{"formula": "Zr3S3Se2Te", "sg": "Cm", "case": "sheet, 1 layer", "xc": "r2SCAN+D3(BJ)", "formation enthalpy [eV per atom]": -1.55}
{"formula": "BaPb3", "sg": "No. 166", "xc": "MACE-MPA-0 (machine-learned potential)", "volume [A^3/atom]": 35.0}
{"formula": "cubic zinc dioxide(110) slab", "case": "5.2 Å thick", "xc": "HSE06", "ionization potential (IP) [eV]": 6.14}
{"formula": "Zr3Ti3Sn2Si", "sg": "P-62m", "xc": "PBEsol", "near-Fermi-level density of states (DOS, window half-width ≈ 0.4 eV) [states/eV per atom]": 0.660}
{"formula": "Sc3PdO", "sg": "No. 63", "case": "nitrogen-for-oxygen substitution (NO), substituted fraction x = 1/6", "xc": "PBEsol", "energy of substitution [eV]": 2.23}
{"formula": "Ga2SeS", "sg": "No. 160", "case": "freestanding sheet, 1-layer slab", "xc": "rev-vdW-DF2", "calculated energy gap [eV]": 2.14}
{"formula": "SnNi2Se3", "sg": "No. 164", "xc": "HSE06", "near-Fermi-level density of states (DOS, window half-width ≈ 0.4 eV) [states/eV per atom]": 0.440}
{"formula": "MgCd3Hg4Se8", "sg": "C2", "xc": "PBEsol", "CBM effective mass [m₀]": 0.45}
{"formula": "MnFe3Co", "sg": "No. 8", "xc": "PBEsol", "longitudinal wave speed cL in a polycrystal [km s⁻¹]": 6.359, "transverse wave speed cT in a polycrystalline solid [km s⁻¹]": 3.433, "elastic Debye temperature θD [K]": 515.8}
{"formula": "VZnGa2", "case": "thin film exposing the (100) face, roughly 9 Å in thickness, outermost V sites occupied by Nb", "xc": "PBEsol", "mean nearest-neighbor separation [Å]": 2.584, "separation of the outermost nuclei along the surface normal [Å]": 7.565, "nearest-neighbour distance from a substitution site to the rest of the slab [Å]": 2.609}
{"formula": "Hf2Zr2Ta3NbSn4", "sg": "No. 5", "xc": "PET-OMat-S (machine-learned potential)", "volume [A^3/atom]": 21.2}
{"formula": "La2PtPd2(100) slab", "sg": "No. 71", "case": "12.4 Å thick", "xc": "PBEsol", "surface energy per unit area [J m-2]": 1.27}
{"formula": "Sc2Rh5GaB2", "sg": "No. 127", "case": "neutral gallium on the rhodium site (GaRh) (14-fold site), supercell size: 40 atoms, reference: pure elements", "xc": "r2SCAN", "E_form [eV]": 2.24}
{"formula": "LuAuAl", "sg": "No. 157", "case": "neutral native aluminum interstitial (Al(i)), 27-atom host supercell", "xc": "r2SCAN", "maximum host-atom displacement [Å]": 0.774}
{"formula": "Zr2Co2Cu(100) slab", "sg": "No. 127", "case": "13.2 Å thick", "xc": "r2SCAN", "surface energy per unit area [J m-2]": 2.09}
{"formula": "Pb8S5Se3", "sg": "No. 10", "case": "phosphorus-for-selenium substitution (PSe) (site 1 of 2), substituted fraction x = 1/6", "xc": "PBEsol", "remark": "doubtful", "net μ_spin per cell [μB]": 0.198, "max. atomic spin moment ms [μB]": 0.045}
{"formula": "MgCdS2", "sg": "Cm", "xc": "r2SCAN", "calculated energy gap [eV]": 2.60}
{"formula": "Zr4Ni4LiAg", "sg": "No. 83", "xc": "HSE06", "calculated energy gap [eV]": 0.00}
{"formula": "TiTa4Mn5", "sg": "No. 123", "xc": "r2SCAN", "formation enthalpy [eV per atom]": -0.14}
{"formula": "pseudo-scheelite CsO4I(001) slab", "case": "14.4 Å thick", "xc": "WC", "ionization potential (IP) [eV]": 6.94}
{"formula": "Sc2TiZn6(10-10) slab", "sg": "No. 191", "case": "6.4 Å thick", "xc": "PET-OMat-S (machine-learned potential)", "surface energy per unit area [J m-2]": 1.33}
{"formula": "Y3NbO7", "sg": "No. 20", "xc": "PBEsol", "bulk elastic modulus [GPa]": 146}
{"formula": "SrScPd2Al(100) slab", "sg": "No. 119", "case": "4.3 Å thick", "xc": "PBEsol", "surface energy per unit area [J m-2]": 1.09}
{"formula": "SrAg2S2", "sg": "No. 164", "xc": "PBEsol", "hole effective mass (harmonic mean over directions) [m₀]": 0.312, "Hill-averaged shear modulus GH [GPa]": 26.53, "Hill-averaged Young's modulus [GPa]": 70.19, "C11 [GPa]": 108.6, "C12 [GPa]": 47.60}
{"formula": "Sc3Cu(010) slab", "sg": "No. 71", "case": "7.1 Å thick", "xc": "HISS", "near-Fermi-level density of states (DOS, window half-width ≈ 0.2 eV) [states/eV per atom]": 0.804}
{"formula": "MgPt2Ni", "sg": "No. 139", "xc": "HSE06", "remark": "doubtful: it includes the strain energy of another functional's geometry", "formation enthalpy [eV per atom]": -0.68}
{"formula": "Pb3Sn2HgTe6", "sg": "No. 2", "xc": "BEEF-vdW", "near-Fermi-level density of states (DOS, window half-width ≈ 0.4 eV) [states/eV per atom]": 0.289}
{"formula": "Ta7NbC8", "sg": "R-3m", "case": "Cl substituting for C (site 1 of 4), 12.5% Cl", "xc": "r2SCAN-L", "near-Fermi-level density of states (DOS, window half-width ≈ 0.4 eV) [states/eV per atom]": 0.308}
{"formula": "Hf2CrMn3", "sg": "No. 166", "xc": "PBEsol", "volume [A^3/atom]": 13.8}
{"formula": "Fe5CoRh2", "sg": "No. 139", "xc": "PBEsol+DMFT", "largest paramagnetic-state d-shell local moment at long times [μB]": 2.489, "largest unscreened (instantaneous) d-shell local moment [μB]": 2.735}
{"formula": "CaAl2Se4(100) slab", "sg": "No. 97", "case": "11.2 Å thick", "xc": "HISS", "ionization potential (IP) [eV]": 7.12}
{"formula": "InSn2Sb3", "sg": "I4/mmm", "xc": "v2-sregTM", "remark": "doubtful", "near-Fermi-level density of states (DOS, window half-width ≈ 0.4 eV) [states/eV per atom]": 0.478}